{"compound": "Pd₂B", "space_group": "#58", "method": "r²SCAN, Reuss's bound at 300 K", "Reuss bulk modulus at 300 K by r2SCAN [GPa]": 173.8}
{"compound": "RhU₂C₂", "space_group": "#139", "method": "r²SCAN, Reuss's bound at 300 K", "Reuss bulk modulus at 300 K by r2SCAN [GPa]": 156.0}
{"compound": "CrFeZnO₄ spinel", "space_group": "#74", "method": "r²SCAN, Reuss's bound at 300 K", "Reuss bulk modulus at 300 K by r2SCAN [GPa]": 185.3}
{"compound": "Pd₂CaSi", "space_group": "#62", "method": "r²SCAN, Reuss's bound at 300 K", "Reuss bulk modulus at 300 K by r2SCAN [GPa]": 101.0}